Simulation summary

r²SCAN+rVV10 predicts that cubic Rb2HfI6 has a crystal density of 4.89 g/cm3, an E_hull (compound itself excluded from the hull) of 8 meV per atom and a crystal binding energy relative to isolated atoms of 3.28 eV/atom.
DFT (PBE) gives TmIrPtB [#153] a crystal density of 14.89 g/cm3 and a total density of states (TDOS) at EF of 0.58 per eV per atom.
DFT (r2SCAN) predicts that MnAuZn2 [#225] has a crystal density of 10.67 g/cm3, an E_hull (compound itself excluded from the hull) of 36 meV per atom, a crystal binding energy relative to isolated atoms of 2.59 eV/atom and a total density of states (TDOS) at EF of 0.28 per eV per atom.
DFT (r2SCAN) gives CoVO(PO4) [C2/c] a crystal density of 4.18 g/cm3, an E_hull (compound itself excluded from the hull) of 0 meV per atom and a crystal binding energy relative to isolated atoms of 5.60 eV/atom.
DFT (r2SCAN) predicts that double perovskite Ca2FeWO6 [#14] has a crystal density of 5.94 g/cm3, an E_hull (compound itself excluded from the hull) of 17 meV per atom, a crystal binding energy relative to isolated atoms of 6.05 eV/atom and a total density of states (TDOS) at EF of 0.10 per eV per atom.
DFT (PBE) predicts that cubic double perovskite Ba2FeMoO6 has a crystal density of 6.46 g/cm3, an E_hull (compound itself excluded from the hull) of 39 meV per atom, a crystal binding energy relative to isolated atoms of 5.66 eV/atom and a total density of states (TDOS) at EF of 0.20 per eV per atom.
DFT (r2SCAN) predicts that BaZnBiAs [#139] (no spin) has a crystal density of 7.04 g/cm3, a crystal binding energy relative to isolated atoms of 2.95 eV/atom and a total density of states (TDOS) at EF of 0.115 per eV per atom.
DFT (r2SCAN) predicts that V3CoB2 [#38] has a crystal density of 6.42 g/cm3, an E_hull (compound itself excluded from the hull) of 73 meV per atom, a crystal binding energy relative to isolated atoms of 5.78 eV/atom and a total density of states (TDOS) at EF of 0.55 per eV per atom.
r²SCAN+rVV10 gives ordered Cs0.5K2.5As [#156] a crystal density of 2.60 g/cm3, an E_hull (compound itself excluded from the hull) of 15 meV per atom and a crystal binding energy relative to isolated atoms of 1.90 eV/atom.
DFT (r2SCAN) predicts that FeBe3 [#139] has a crystal density of 4.18 g/cm3, an E_hull (compound itself excluded from the hull) of 114 meV per atom and a crystal binding energy relative to isolated atoms of 4.08 eV/atom.
DFT (r2SCAN) gives Tl3VO4 [#160] (no spin) a crystal density of 7.76 g/cm3 and a crystal binding energy relative to isolated atoms of 4.43 eV/atom.
DFT (PBEsol) gives MnSnAs2 [Pna21] a crystal density of 5.36 g/cm3.